r2SCAN on r2SCAN+rVV10 geometries gives a surface W atom (bonded to 10 W, and to C of the adsorbate; level with the adsorbate-free surface's top heavy atom; one of 2 alike) beside the adsorbed product of the step RuCp2 → Ru(C5H5)* + C5H5* on clean (110) surface of tungsten (coverage 0.88 per nm²) (remark: the product may have lower forms) a ground-state Bader charge of W of 0.14 e, a Bader atomic charge q(W) in the core-hole final state, hole charge counted of -0.45 e and a spread of initial-state W 4f7/2 binding-energy shifts over like sites (maximum minus minimum) of 0.19 eV.